Calculated properties

Task: estimate the r²SCAN result for ordered NbMo0.5W0.5 in Ama2, no. 40.
Answer: average distance d_avg from Mo to the 14 nearest atoms 2.994 angstrom